Compound	Case	Theory	Remark	Passivation reaction energy (negative if exothermic) exchanging atoms with Si and α-Ga (Fermi level at mid-gap of GaAs) [eV]
Ga dangling bond (backed by two As and one O) with Si in place of the Ga near the interface of Al2O3 on Ga-terminated GaAs(001)	in GaAs, 0.5 Å from the lower cation-terminated GaAs(001)/Al2O3 interface (no. 2)	r²SCAN	one site in one model; not checked against measurements	0.21